Computed values

According to r²SCAN, Zr6AlO (R-3, rhombohedral) has a Zr 4d PDOS at E_F (states/eV/Zr atom) of 0.99, an Al 3p PDOS at E_F (states/eV/Al atom) of 0.20 and an O 2p PDOS at E_F (states/eV/O atom) of 0.056.

At the r²SCAN level, Ta5Ru (C2/m, monoclinic) shows a Ta 5d PDOS at E_F (states/eV/Ta atom) of 0.60 and a Ru 4d PDOS at E_F (states/eV/Ru atom) of 0.28.

According to r²SCAN, ordered Sn0.5Ge0.5S (Pmm2, orthorhombic) has a Sn 5s PDOS at E_F (states/eV/Sn atom) of 0.017, a Sn 5p PDOS at E_F (states/eV/Sn atom) of 0.021, a Ge 4s PDOS at E_F (states/eV/Ge atom) of 0.001, a Ge 4p PDOS at E_F (states/eV/Ge atom) of 0.014 and a S 3p PDOS at E_F (states/eV/S atom) of 0.013.

At the r²SCAN level, SrNi3Zn9 (C2/m, monoclinic) shows a Sr 4d PDOS at E_F (states/eV/Sr atom) of 0.79, a Ni 3d PDOS at E_F (states/eV/Ni atom) of 0.47 and a Zn 3d PDOS at E_F (states/eV/Zn atom) of 0.008.

According to r2SCAN+rVV10, rock-salt CeSb has a Ce 5d PDOS at E_F (states/eV/Ce atom) of 0.021, a Ce 4f PDOS at E_F (states/eV/Ce atom) of 0.87, a Sb 5s PDOS at E_F (states/eV/Sb atom) of 0.00 and a Sb 5p PDOS at E_F (states/eV/Sb atom) of 0.008.

According to r²SCAN, LaCoAl (Pnma, orthorhombic) has a La 5d PDOS at E_F (states/eV/La atom) of 0.57, a La 4f PDOS at E_F (states/eV/La atom) of 0.075, a Co 3d PDOS at E_F (states/eV/Co atom) of 0.79 and an Al 3p PDOS at E_F (states/eV/Al atom) of 0.37.

According to r²SCAN, Pd8GeAs2 (C2/m, monoclinic) has a Pd 4d PDOS at E_F (states/eV/Pd atom) of 0.26, a Ge 4s PDOS at E_F (states/eV/Ge atom) of 0.063, a Ge 4p PDOS at E_F (states/eV/Ge atom) of 0.34, an As 4s PDOS at E_F (states/eV/As atom) of 0.063 and an As 4p PDOS at E_F (states/eV/As atom) of 0.42.

According to r²SCAN, Sc4CoNi2Pt (R-3m, rhombohedral) has a Sc 3d PDOS at E_F (states/eV/Sc atom) of 0.36, a Co 3d PDOS at E_F (states/eV/Co atom) of 0.18, a Ni 3d PDOS at E_F (states/eV/Ni atom) of 0.44 and a Pt 5d PDOS at E_F (states/eV/Pt atom) of 0.17.

According to r²SCAN, Pd4Bi3 (I4/mmm, tetragonal) has a Pd 4d PDOS at E_F (states/eV/Pd atom) of 0.16, a Bi 6s PDOS at E_F (states/eV/Bi atom) of 0.047 and a Bi 6p PDOS at E_F (states/eV/Bi atom) of 0.32.

At the r²SCAN level, SrYSi3 (Cmcm, orthorhombic) shows a Sr 4d PDOS at E_F (states/eV/Sr atom) of 0.50, an Y 4d PDOS at E_F (states/eV/Y atom) of 0.77 and a Si 3p PDOS at E_F (states/eV/Si atom) of 0.25.

At the r²SCAN level, VWMoRu (F-43m, cubic) shows a V 3d PDOS at E_F (states/eV/V atom) of 1.30, a W 5d PDOS at E_F (states/eV/W atom) of 0.71, a Mo 4d PDOS at E_F (states/eV/Mo atom) of 0.36 and a Ru 4d PDOS at E_F (states/eV/Ru atom) of 0.59.

At the r²SCAN level, SrCu5Al7 (Imm2, orthorhombic) shows a Sr 4d PDOS at E_F (states/eV/Sr atom) of 0.39, a Cu 3d PDOS at E_F (states/eV/Cu atom) of 0.073 and an Al 3p PDOS at E_F (states/eV/Al atom) of 0.23.